DFT results

When a Ga atom (neighbours O at 1.84, 1.91 and 1.96 Å; H at 1.56 Å; nearest metal Zn at 3.02 Å; 1.56 Å from the defect) at interstitial H (charge -1; as H on metal; nearest metals Ga at 1.6 Å, Zn at 2.5 Å, Zn at 2.8 Å, Ga at 3.1 Å and Ga at 3.2 Å) in amorphous phase of InGaZnO$_4$ (270 K/ps quench) is calculated with r2SCAN ΔSCF (remark: not checked against measurements; a learned potential made the glass; usually not the lowest form at this charge; without the cell's charged background, about 0.2 eV higher per unit of positive charge), the Ga 2p BE shift vs. mean Ga BE of the defect-free film is -0.57 eV.

We ran r2SCAN on r2SCAN+rVV10 geometries on a C atom (in C2H6NSi; bonded to 3 H and N) of the adsorbed product of the step O-SiH(NMe2)2* → O-SiH(NMeCH2)* + HNMe2 (earlier: SiH(NMe2)3 binds at O-H and loses NMe2 as HNMe2) on am-SiO$_2$ with a surface OH concentration of 4.1 per nm² (at a coverage of 0.69/nm²) (remark: one small patch, and a learned potential made the glass; the surface is metastable, as it has a lower form; the product may have lower forms) and found that its ground-state q$_{Bader}$(C) is 0.33 e, its Bader atomic charge q(C) in the core-hole final state, hole charge counted is -0.78 e and its Bader electrons gained by the adsorbate upon core-hole creation (overestimates the charge transfer) is 0.09.

We ran rev-vdW-DF2//r2SCAN+rVV10 on the reaction SiH2* → Si* + H2(g) (elimination from an adsorbed fragment; the group's H leaves with one of its own H atoms) bridging the two atoms of one dimer (Si and Si) on otherwise H-terminated Si(001)-(2×1) (2.36 nm² simulation cell) (remark: not checked against measurements) and found that its reaction energy ΔE$_r$ to the isolated products is 1.45 eV, its reaction energy to the adsorbed products, before desorption is 1.42 eV and its desorption energy E$_{des}$ (gaseous product) is 0.04 eV.

When the reaction Al(hfac)(CH3)2* → Al(CH3)2* + hfac* on Rh(111) (hfac: hexafluoroacetylacetonate) is calculated with harmonic transition-state theory on rev-vdW-DF2 (remark: this method missed its lab check on barriers; a bond is so stretched that an adsorbate may be little more than its pieces; DFT didn't follow the whole path), the log10 of the forward rate constant in s⁻¹ at 200 °C is 2.6, the log10 of the forward rate constant in s⁻¹ at 300 °C is 4.6 and the log10 of the forward rate constant in s⁻¹ at 400 °C is 6.0.

We ran HSE06 (partly with r2SCAN force constants) + T-matrix and Boltzmann transport on an O atom occupying a Sb lattice site in AlSb (RTA at 300 K, 1×10²⁰ cm⁻³ defects in the -1 charge state, O displaced from the lattice site on relaxation, without phonon–carrier scattering) (remark: the same calculation in r2SCAN missed its lab check on dopants that give free carriers; the defect's scattering is probably a little low) and found that its cut-off frequency below which phonon modes account for 50% of the lattice heat conduction is 1.4 THz and its phonon mean free path at 50% cumulative thermal conductivity is 42 nm.

We ran r2SCAN+rVV10 on a 3-atom Mo cluster on hydroxylated monoclinic HfO2(-111), with 2.3 terminal OH and 2.3 bridging OH per nm² (lowest heaped or upright form) (remark: may include a change of the surface itself) and found that its closest Mo···Mo contact within the cluster is 2.15 Å, its d$_{min}$ to surface O is 2.12 Å, its net Bader charge of the cluster is 0.56 e, its m$_s$ of the cluster (Hirshfeld, net) is 0.1 μ_B and its cluster–substrate binding energy excluding the relaxation of the detached cluster (positive = bound) is 4.10 eV.

When the gas-phase dissociation InOI → InI + O is calculated with ωB97M-V//ωB97X-D3(BJ) (remark: not checked against measurements), the bond dissociation energy at 0 K is 2.23 eV.

When a Se atom occupying an O lattice site in sapphire (Al$_2$O$_3$) (charge state q = 0) is calculated with r2SCAN meta-GGA, the distance between Se and its 2 nearest Al neighbours is 2.14 Å, the harmonic selenium–aluminum stretch constant for the 2 closest aluminum atoms is 18.3 eV/Å², the distance from Se to each of its 3rd to 4th closest Al neighbors is 2.24 Å and the Se–Al bond-stretching force constant k (3rd–4th closest Al atoms) is 12.3 eV/Å².

When a C atom occupying a Zr lattice site in HfZrO$_4$ in P-1 (chemically ordered alloy) is calculated with r2SCAN with HSE06 band edges (remark: a charge may not be stable; the host's gap may be too narrow; the carriers probably lie mostly on the host's atoms), the (0/-1) charge transition level above the VBM is 4.32 eV and the (0/-1) charge transition level below the CBM is 1.06 eV.

When Ru(0001): cyclo[CCHCHCHCHCH]* → cyclo[CCCHCHCHCH]* + H* is calculated with rev-vdW-DF2, the carbon-hydrogen distance in the activated complex (bond being broken) is 1.49 Å, the imaginary frequency of the transition state (magnitude, rigid slab) is 728 cm⁻¹, the q$_{Bader}$(ads) at the TS is -0.45 e and the zero-point energy contribution to the forward activation barrier is -0.11 eV.

We ran HSE06 hybrid DFT on O vacancy with added N near the amorphous HfO$_2$/amorphous InGa$_3$Zn$_2$O$_8$ interface (d$_{int}$ = 0.2 Å (in a-HfO$_2$, from interface #1)) (remark: one site in one model) and found that its total spin magnetisation in charge state 0 is 1 μ_B, its d$_{min}$ of the N atom (bond to Zn, q = 0) is 1.95 Å, its IAO atomic charge of N for the defect in charge state 0 is -0.87 e and its maximum on-site spin moment from Hirshfeld partitioning, on N, charge state 0 is 0.74 μ_B.

We ran r2SCAN+rVV10 on 2-atom Au cluster on the Ag(111) surface (most stable 3D or vertical isomer) and found that its closest Au···Au contact within the cluster is 2.52 Å, its d$_{min}$ to surface Ag is 2.70 Å, its net Bader charge of the cluster is -0.39 e, its m$_s$ of the cluster (Hirshfeld, net) is 0.0 μ_B and its cluster–substrate binding energy excluding the relaxation of the detached cluster (positive = bound) is 2.50 eV.

When the process PtO(OH)(g) + e⁻ → Pt(OH)(g) + O⁺(g) + 2e⁻ is calculated with r2SCAN-D4//ωB97X-D3(BJ) (remark: not checked against measurements), the E$_{th}$ (thermochemical, 0 K) is 18.53 eV.

We ran r2SCAN+rVV10 on the reaction [CH3O]* + Mo(NtBu)2(NMe2)2 → NMe2* + [CH3O]Mo(NtBu)2(NMe2) (Mo(NtBu)2(NMe2)2 = bis(tert-butylimido)bis(dimethylamido)molybdenum) at a full inhibitor layer of trimethoxy(propyl)silane (bound by Si(nPr)(OMe)3 → SiC5H13O2* + CH3O*; 1.7 per nm²) on clean TiN(100) (1.78 nm² periodic slab model) (remark: not checked against measurements; a higher saddle may lie on the way; an unconfirmed saddle; its electronic state is in doubt) and found that its activation energy from the adsorbed state is 1.82 eV.

We ran rev-vdW-DF2 on the reaction Ir(C2H4)(Cp)* → Ir(C2H4)* + (Cp)* on Ir(111) (remark: this method missed its lab check; the barrier may be far too high, as the path may not begin at the reactant's lowest pose; DFT didn't follow the whole path) and found that its activation energy from the adsorbed reactant is 0.75 eV.

When a Cu atom occupying a Ga lattice site in GaN (charge 0, spin 1, about Cs symmetry, nucleus: Ga with 4 N at 1.94 to 1.96 Å, 3.19 Å from the atom with the most spin, mean of 2 alike) is calculated with HSE06 hybrid DFT (remark: the isotropic part lacks core polarization), the ⁶⁹Ga isotropic hyperfine coupling is -22.8 MHz and the b(⁶⁹Ga) (axial hf term, A∥ = a + 2b) is 0.86 MHz.